Simulation summary

[PBEsol+DMFT] CoCuNi₆ (space group P4/mmm), neutral antisite Co on the Ni sublattice (next to 4 Co and 8 Ni), 32-atom supercell: maximum long-time d-shell magnetic moment in the paramagnetic phase = 1.258 Bohr magnetons, highest instantaneous on-site magnetic moment of the d electrons = 1.741 Bohr magnetons
[HISS] LuVO4 (space group P2/c), (001) surface, 7.6 Å film: conduction band minimum below the vacuum level = 4.47 eV
[revTPSS] CuInSe₂SnTe₂ (space group P1) (remark: doubtful: it includes the strain energy of another functional's geometry): heat of formation = -0.25 eV per atom
[GGA-PBEsol] ZrTi2GeO8 (space group Cmm2), (010) surface, 9.9 Å film: ionization potential (IP) = 7.13 eV